First-principles data

[r2SCAN meta-GGA] Ag1 Cu1 In2 (Pmm2): largest In–ligand distance in the first coordination shell = 3.406 Å
[GGA-PBE] TaNb3Co8 (R3m), +1.6% uniaxial strain along [0001]: cell volume per atom = 12.7 Å^3/atom
[CHGNet 0.3.0 (machine-learned potential)] beta-Zr (Im-3m) (remark: doubtful: the cell is unstable against strain in DFT): bulk modulus B0 = 94 GPa [measured: Zr (P63/mmc): bulk modulus 94.5 GPa (adiabatic, ultrasonics)]
[PET-OMat-S (machine-learned potential)] Ag3 Cd1 (Pnnm), +1% biaxial strain in the (100) plane: energy difference ΔE with respect to the unstrained lattice = 1.078 meV/atom, mean in-plane normal stress in the tension-positive convention = 0.907 GPa